a freestanding (110)-oriented tetragonal HfO2 (P42/nmc) thin film with a thickness of 6 cation layers (Miller indices referred to a 3.6 × 3.6 × 5.2 Å cell, under -3% biaxial strain, clean surfaces) was studied in r2SCAN+rVV10 (remark: not checked against measurements; it may have no barrier to the lower form; only metastable), where its spacing between cation layers 1 and 2 (counted from the surface, mean of both faces) equals 2.628 Å, its spacing between cation layers 2 and 3 (counted from the surface, mean of both faces) equals 2.583 Å and its spacing between cation layers 3 and 4 (counted from the surface, mean of both faces) equals 2.564 Å.
Within r2SCAN+rVV10, a free-standing (110) slab of monoclinic (P21/c) ZrO2 with 8 cation layers (biaxially strained by -1.5%, no adsorbates) (remark: not checked against measurements) is found to have a spacing between cation layers 1 and 2 (counted from the surface, mean of both faces) of 1.317 Å, a spacing between cation layers 2 and 3 (counted from the surface, mean of both faces) of 2.272 Å, a spacing between cation layers 3 and 4 (counted from the surface, mean of both faces) of 1.480 Å and a spacing between cation layers 4 and 5 (counted from the surface, mean of both faces) of 2.180 Å.